reactant complex for gas-phase abstraction from IrH(PF3)4 by atomic chlorine to give Ir(PF3)4 and HCl, doublet | ωB97X-D3(BJ) | integrated spin density on the atoms of reactant 1 0.65
intermediate of the gas-phase ligand exchange Co(Me-amd)2 + Al(CH3)3 → Co(Me-amd)(CH3) + Al(Me-amd)(CH3)2, quartet, with both the old and the new bonds; Me-amd: N,N'-dimethylacetamidinate | ωB97X-D3(BJ) | integrated spin density on the atoms of reactant 1 2.88